Q: What does DFT-LDA give for ordered In0.5Al0.25Ga0.25Se0.5Te0.5 (space group Pm) (remark: doubtful: it includes the strain energy of another functional's geometry)?
A: The mixing energy relative to InGaSeTe and InAlSeTe in the Pm structure is 16.71 meV/atom.